r2SCAN gives intermetallic TiVIr₆ in P6̄m2 (pressure: 10 GPa) a volume change of -2.800 %.

PBEsol gives Li₂HCl in R3̄m (+2% biaxial strain parallel to (0001)) a volume of 13 Å³ per atom.